First-principles data

Task: estimate the r2SCAN result for Ti4Ga5Sn (P4/m).
Answer: states at the Fermi level per eV per atom of its element (Ti 3d) 0.71, states at the Fermi level per eV per atom of its element (Ga 4s) 0.027, states at the Fermi level per eV per atom of its element (Ga 4p) 0.10, states at the Fermi level per eV per atom of its element (Sn 5s) 0.022 and states at the Fermi level per eV per atom of its element (Sn 5p) 0.10

Task: estimate the r2SCAN result for VRh6Al intermetallic (P4/mmm).
Answer: mean Bader basin volume (V) 9.1 Å³, mean Bader basin volume (Rh) 15.6 Å³ and mean Bader basin volume (Al) 5.5 Å³

Task: estimate the r²SCAN+rVV10 result for KHfH2Cl8 (P-1).
Answer: hole mass (at 5° from the normal to the bc plane) 5.0 m_e, hole mass (at 9° from c) 15 m_e and hole mass (at 9° from the normal to the ac plane) 35 m_e

Q: What does r2SCAN give for NbPdAuZn intermetallic (P4mm)?
A: The states at Fermi level with spin-orbit coupling is 0.48 per eV per atom.

Q: What does r2SCAN give for SrPdPt2 intermetallic (R-3m)?
A: The calculated band gap with spin-orbit coupling is 0.00 eV.

Q: What does r2SCAN give for Sc4FeAu intermetallic (C2/c)?
A: The energy of formation is -0.30 eV/atom.

Q: What does r²SCAN+rVV10 give for iron tantalum selenide (FeTa4Se4) (Pbam)?
A: The net moment is 0.08 μB/atom.

Q: What does r2SCAN give for ZnPtSbO6 (P-31c)?
A: The mean spins with what they induce (Pt) is 0.96 μB.

Q: What does r2SCAN give for ZrNb intermetallic (Pmmn)?
A: The elastic constant (C11) is 181 GPa, the elastic constant (C12) is 98.3 GPa, the elastic constant (C13) is 76.2 GPa, the elastic constant (C22) is 162 GPa, the elastic constant (C23) is 88.8 GPa and the elastic constant (C33) is 185 GPa.

Q: What does r2SCAN give for Zr2Co3Sn2 (R3m)?
A: The states at Fermi level with spin-orbit coupling is 0.62 per eV per atom.

Task: estimate the r²SCAN+rVV10 result for potassium praseodymium actinium selenide (K3PrAc2Se6) (C2/m).
Answer: volume 33.0 Å³/atom

Q: What does HSE06 give for chalcopyrite-type LiPN2?
A: The calculated least direct gap is 6.04 eV and the calculated band gap with spin-orbit coupling is 5.14 eV.

Q: What does r²SCAN+rVV10 give for neptunium chloride (NpCl6) (R-3)?
A: The volume is 28.3 Å³/atom.

Q: What does r²SCAN shifted to the HSE06 gap give for cesium yttrium fluoride (Cs3YF7) (Cm)?
A: The refractive index at long wavelengths is 1.50, the electronic permittivity is 2.24, the refractive index at 589 nm is 1.52, the birefringence at long wavelengths is 0.094, the birefringence at 589 nm is 0.121 and the Abbe number is 19.

Task: estimate the r²SCAN+rVV10 shifted to the HSE06 gap result for thallium gallium protactinium chloride (TlGaPaCl6) (P-31c).
Answer: refractive index at long wavelengths 1.78, electronic permittivity 3.16, refractive index at 589 nm 1.81, birefringence at long wavelengths 0.054, birefringence at 589 nm 0.058 and Abbe number 35

Task: estimate the r2SCAN result for barium neodymium iron sulfide (BaNd2FeS5) (I4/mcm).
Answer: energy of formation -2.01 eV/atom